DFT results

compound, case, functional, remark, net charge on In from ground-state IAO population analysis [e]
a-SiO2 on a-InGaZnO4, In atom (bonded to 5 O at 1.98 to 2.24 Å; 2.9 Å from the defect's centre; 0.2 Å into the amorphous SiO2 from the interface) at an O vacancy with added H (charge +1; 0.4 Å into the amorphous SiO2 from the interface) in a stack, HSE06, one small model of the interface, 1.28